Simulation summary

At the hybrid DFT (HSE06) level, Sb2TeI (space group R-3m) shows a calculated smallest direct gap of 0.50 eV, a calculated energy gap including spin-orbit interaction of 0.17 eV and a calculated min. direct gap (incl. SOC) of 0.17 eV. At the r²SCAN+rVV10 level, Ag14Sn2Te9 (space group P-1, #2) shows an effective electron mass at 18° to the b* axis of 0.13 m_e, an electron effective mass at 18° from the a axis of 0.16 m_e and an electron mass 8° off the ab-plane normal of 0.77 m_e.